Calculations on Sc2InAl2N5 (No. 166) ((0001) plane strained biaxially by +4.5%, remaining dimensions unchanged) with GGA-PBEsol yield a calculated band-gap energy of 0.85 eV.
Calculations on GaAlSb2 (R3m) (at 3 GPa) with PBE0@PBE yield a calculated band-gap energy of 1.74 eV.
With HSE, we obtain for Bi3As3Te4Se2 (No. 156) (at the lattice parameters of Bi3Sb3Te4Se2) (remark: doubtful: the step to a band edge, which was taken from another method's bands, may not hold here) a calculated band-gap energy of 0.40 eV.
Calculations on AgCu2Sn (No. 187) ((0001) plane strained biaxially by -0.8%) with DFT-LDA yield a calculated band-gap energy of 0.00 eV.
Calculations on Hf2Ti2AlN3 (No. 164) ((0001) plane strained biaxially by +1.5%, remaining dimensions unchanged) with GGA-PBEsol yield a calculated band-gap energy of 0.00 eV.
Calculations on Hf2Pd (No. 139) (at the lattice parameters of Hf2Cu) with r²SCAN yield a calculated band-gap energy of 0.00 eV.
Calculations on Mg2SSe (P-4m2) with HSE yield a calculated band-gap energy of 3.85 eV.
With HSE06+D3(BJ)-ATM, we obtain for MgCd2Zn2S5 (No. 160) (under 6 GPa) a calculated band-gap energy of 2.84 eV.